Calculated properties

With HSE06, we obtain for an Au$_{\mathrm{Si}}$ center in 3C-SiC (F$\bar{4}$3m) (3C polytype, charge -2, spin 1/2, about Cs symmetry, nucleus: C with 4 Si at 1.87 to 1.91 Å, 2.92 Å from the atom with the most spin, mean of 2 alike) a ¹³C hyperfine A-tensor eigenvalue closest to zero of 12.9 MHz, an intermediate-magnitude principal value of the ¹³C hyperfine tensor of 13.0 MHz, a largest-magnitude principal value of the ¹³C hyperfine tensor of 21.7 MHz and a core-polarization contribution to the ¹³C isotropic hyperfine coupling constant of -2.87 MHz.
Calculations on a substitutional Mn atom in cubic diamond (carbon) (charge 0, spin 1/2, about D2d symmetry, nucleus: C with 4 C at 1.53 to 1.55 Å, 3.92 Å from the atom with the most spin, mean of 8 alike) with HSE06 yield a ¹³C hyperfine A-tensor eigenvalue closest to zero of -1.59 MHz, an intermediate-magnitude principal value of the ¹³C hyperfine tensor of -1.90 MHz, a largest-magnitude principal value of the ¹³C hyperfine tensor of -2.23 MHz and a core-polarization contribution to the ¹³C isotropic hyperfine coupling constant of 0.30 MHz.